| formula | space group | functional | V0 (MLIP-relaxed structure) [Å^3/atom] | formation energy ΔEf with structures relaxed and evaluated by a machine-learned interatomic potential [eV/atom] | MLIP energy above competing phases (MLIP-relaxed structures) [meV atom⁻¹] |
|---|---|---|---|---|---|
| Ti2PtGa2 | I4/mmm | the learned potential PET-MAD, at its own relaxed structure and not DFT's | 15.71 | -0.490 | 274 |
| AlCaSi | C2/m, No. 12 | the learned potential PET-MAD, at its own relaxed structure and not DFT's | 23.79 | -0.381 | 68 |
| Na2Pd5O11 | Cm | the learned potential PET-MAD, at its own relaxed structure and not DFT's | 14.06 | -0.694 | 65 |
| Sc16Ge7C6 | P4mm, No. 99 | the learned potential PET-MAD, at its own relaxed structure and not DFT's | 17.61 | -0.715 | 142 |
| Ti7Hf2C6 | R-3, No. 148 | the learned potential PET-MAD, at its own relaxed structure and not DFT's | 12.80 | -0.852 | 59 |
| Rh4Li4Ge2BP | Pmm2, No. 25 | the learned potential PET-MAD, at its own relaxed structure and not DFT's | 15.63 | -0.620 | 59 |
| MgCsSbSe3 | Cmcm, No. 63 | the learned potential PET-MAD, at its own relaxed structure and not DFT's | 34.08 | -0.900 | 161 |
| Ca3Cr2O6 | C2/m | the learned potential PET-OMATPES, at its own relaxed structure and not DFT's | 12.30 | -2.821 | 70 |